Formula; Case; Theory; Remark; Electronic reaction energy ΔE_r [eV]; Gibbs free energy of reaction at 200 °C and 1 bar partial pressure of each gas [eV]; Gibbs free energy of reaction at 300 °C and 1 bar partial pressure of each gas [eV]; Gibbs free energy of reaction at 400 °C and 1 bar partial pressure of each gas [eV]
reaction MoO2Br2(g) + 2/3 NH3(g) → Mo(s) + 1/3 N2(g) + O2(g) + 2 HBr(g); -; optB88-vdW//rev-vdW-DF2; this method missed its lab check, putting depositions too far uphill; 6.26; 5.00; 4.79; 4.58
reaction Ru(tmm)(CO)3(g) + 2 N2H4(g) → Ru(s) + 2 C2H4(g) + 3 CO(g) + 3 H2(g) + 2 N2(g); tmm: trimethylenemethane; RPBE//rev-vdW-DF2; this method missed its lab check, putting depositions too far uphill; 1.40; -4.32; -5.29; -6.27
reaction Rh(EtCp)(chd)(g) + 57/2 N2O(g) → Rh(s) + 13 CO2(g) + 6 H2(g) + 57/2 N2(g) + 5/2 H2O(g); chd: 1,3-cyclohexadiene; rev-vdW-DF2; this method missed its lab check, putting depositions too far uphill; -64.94; -81.32; -84.25; -87.24